r2SCAN predicts that CsNa2LaBr6 (space group R3) has a cell volume per atom of 36.2 Å³ per atom. PET-MAD-S 1.6 (machine-learned potential) gives Hf2ZrN2 (space group R3m) an E_form of -1.58 eV/atom.